compound; case; method; remark; result
hydroxylated α-quartz SiO2(0001) surface with a geminal silanol density of 9.7 OH/nm²; etch step (*O)2Si(OH)2 + COF2(g) → (*O)2SiF(OH) + COF(OH)(g) (COF2 replacing OH), 1.44 nm² cell; transition-state theory on RPBE//r2SCAN+rVV10; r2SCAN+rVV10 missed its lab check on barriers; "log10 of the rate per empty site in s⁻¹ for gas-phase reactant at 1 Torr crossing the barrier at 25 °C -25.0; log10 of the rate per empty site in s⁻¹ for gas-phase reactant at 1 Torr crossing the barrier at 250 °C -14.2; log10 of the rate per empty site in s⁻¹ for gas-phase reactant at 1 Torr crossing the barrier at 600 °C -8.4"
adsorbate-free Si(001)-(2×1) with one As atom immediately below the reaction site; reaction GeH4(g) → GeH3* + H* (dissociative adsorption) at the two atoms of one dimer (bare Si and bare Si), 2.36 nm² cell; transition-state theory on HSE06-D3(BJ)//r2SCAN+rVV10; "r2SCAN+rVV10 missed its lab check on barriers; its electronic state is in doubt"; "base-10 logarithm of the per-site rate (s⁻¹, per free site) of barrier crossing from the gas at 1 Torr and 400 °C 2.7; base-10 logarithm of the per-site rate (s⁻¹, per free site) of barrier crossing from the gas at 1 Torr and 600 °C 2.8; base-10 logarithm of the per-site rate (s⁻¹, per free site) of barrier crossing from the gas at 1 Torr and 800 °C 2.9; base-10 logarithm of the per-site rate (s⁻¹, per free site) of barrier crossing from the gas at 1 Torr and 1000 °C 3.0; log10 of the rate coefficient in s⁻¹ for crossing the barrier out of the adsorbed state at 400 °C 8.9; log10 of the rate coefficient in s⁻¹ for crossing the barrier out of the adsorbed state at 600 °C 9.7"
β-phase Si3N4(0001) with mixed surface termination, 6.0 NH2 plus 6.0 NH per nm²; etch step (*N)2(*NH)SiF + HF(g) → (*N)(*NH)SiF2 + *NH (HF breaking the Si-N back bond (to *N), with a neighbouring group of the surface as the proton's relay), 1.50 nm² cell; transition-state theory on ωB97M-V//r2SCAN+rVV10 with a CCSD(T) cluster correction; r2SCAN+rVV10 missed its lab check on barriers; "log10 of the rate per empty site in s⁻¹ for gas-phase reactant at 1 Torr crossing the barrier at 250 °C -14.1; log10 of the rate per empty site in s⁻¹ for gas-phase reactant at 1 Torr crossing the barrier at 600 °C -7.5; log10 of the unimolecular rate constant in s⁻¹ at 25 °C, adsorbed state to transition state -26.8; log10 of the unimolecular rate constant in s⁻¹ at 250 °C, adsorbed state to transition state -9.9; log10 of the unimolecular rate constant in s⁻¹ at 600 °C, adsorbed state to transition state -0.9"
Si(001)-2x1:H containing one C atom in the subsurface position right below the reaction site; "reaction Ge2H6(g) + H* → GeH3* + GeH4(g) (exchange with a surface group; the molecule's Ge atom gives one of its own H atoms to the leaving group, and takes the surface's) at a surface Si atom, 2.36 nm² cell"; transition-state theory on RPBE//r2SCAN+rVV10; not checked against measurements; "base-10 logarithm of the per-site rate (s⁻¹, per free site) of barrier crossing from the gas at 1 Torr and 400 °C -9.3; base-10 logarithm of the per-site rate (s⁻¹, per free site) of barrier crossing from the gas at 1 Torr and 600 °C -6.4; base-10 logarithm of the per-site rate (s⁻¹, per free site) of barrier crossing from the gas at 1 Torr and 800 °C -4.5; base-10 logarithm of the per-site rate (s⁻¹, per free site) of barrier crossing from the gas at 1 Torr and 1000 °C -3.2"